Computed values

| compound | system | functional | remark | threshold energy for recoil ejection [eV] | ratio of threshold recoil energy to frozen-atom removal energy |
|---|---|---|---|---|---|
| bare α-Al2O3(1-102) | recoil ejection of O from the surface, kick along the outward normal to the O atom, which has 4 O-Al bonds to the surface and lies 0.92 Å below the highest atom, 1.22 nm² cell at 0 K | r2SCAN molecular dynamics | not checked against measurements | 13.3 | 1.32 |
| Cl/Cu(110) at a coverage of 16.7 atoms/nm² | recoil ejection of Cl from the surface, chlorine at a depth of 2.61 Å from the slab's highest atom, attached through 2 Cl–Cu bonds, recoiling perpendicularly outward, 0 K, 0.72 nm² cell | r2SCAN molecular dynamics | this method missed its lab check on differences between elements' cohesive energies; the fragment may still share charge with the slab where its flight was stopped; it probably has to squeeze past another atom | 5.57 | 1.24 |
| F,H-passivated AlN(10-10) (1 F per outermost Al, 1 H per outermost N) | recoil ejection of F from the surface, outermost F coordinated to 1 Al of the surface, kicked straight out along the normal, lateral cell area 0.93 nm², 0 K | r2SCAN molecular dynamics | not checked against measurements | 7.84 | 1.09 |
| chlorinated rutile TiO2(110), with 2.6 terminal Cl and 2.6 bridging Cl per nm² | recoil ejection of TiCl from the surface, outward momentum normal to the surface imparted to the entire TiCl moiety, attached via 5 Ti–O bonds with its Ti lying 2.21 Å beneath the topmost atom, 1.15 nm² simulation cell, 0 K | r2SCAN molecular dynamics | not checked against measurements; the threshold for a recoil of one of its atoms alone could be quite different | 22.7 | 1.38 |
| bare β-Si3N4(10-10) | recoil ejection of Si from the surface, silicon at a depth of 0.08 Å from the slab's highest atom, attached through 3 Si–N bonds, recoiling perpendicularly outward, 0 K, 1.32 nm² cell | r2SCAN molecular dynamics | not checked against measurements | 14.0 | 1.04 |